First-principles data

- As$_4$Ca$_3$ [Fdd2]: r2SCAN+rVV10 bulk modulus 49 GPa
- Sc5As4Se [Immm]: r2SCAN bulk modulus 91 GPa
- CaSn(BO3)2 [R-3]: r2SCAN+rVV10 bulk modulus 134 GPa
- Na$_4$Ni$_5$O$_{10}$ [P$\bar{1}$]: r2SCAN+U+rVV10 bulk modulus 126 GPa
- SbTa [P2$_1$3]: r2SCAN bulk modulus 153 GPa
- O$_3$U [Pm$\bar{3}$m]: r2SCAN bulk modulus 162 GPa
- CrNi$_2$Se$_4$ [Cm]: r2SCAN bulk modulus 71 GPa
- La$_3$Zn$_2$ [I4/mmm]: r2SCAN bulk modulus 38 GPa